First-principles data

Calculations on Sc4S3 in Cmmm, No. 65 ((001) in-plane biaxial strain of -1.5%) with GGA-PBEsol yield a computed band gap of 0.00 eV.
With r²SCAN, we obtain for Sc6N in P-31m (on the lattice of Sc6O) a density of states within about 0.2 eV of the Fermi level of 1.541 states/eV per atom.
Calculations on In4Al3NAs6 in R3m, No. 160 ((0001) in-plane biaxial strain of +1.5%) with r²SCAN yield a lattice constant a of 4.138 Å, a lattice constant c of 69.66 Å, a density of 4.841 g/cm³, a mean distance to the nearest neighbour of 2.446 Å, a shortest distance from As to its first shell of neighbours of 2.438 Å and a longest distance from As to its first shell of neighbours of 2.658 Å.
With LDA, we obtain for MgRuCuZn in Pmmm, No. 47 a volume of 13.2 Å³ per atom.
With SevenNet-l3i5 (machine-learned potential), we obtain for WRu2Co in Pmm2, No. 25 an energy of formation of 0.01 eV per atom.
Calculations on YInCu2Te4 in P2/m, No. 10 with M08-HX yield an onset of strong absorption (10 per μm) of 3.205 eV, a reflectance at 589 nm of 24.19 %, a refractive index at 589 nm of 2.936, an extinction coefficient at 589 nm of 0.000, a refractive index at 193 nm of 2.580 and an extinction coefficient at 193 nm of 2.145.
With v2-sregTM, we obtain for YFe2GeP in I4mm, No. 107 (under uniaxial strain of -1.2% in the [110] direction) a density of states within about 0.2 eV of the Fermi level of 0.566 states/eV per atom.
With GGA-PBEsol, we obtain for Cs2MnF2I4 in I4/mmm a volume of 36.5 Å³ per atom.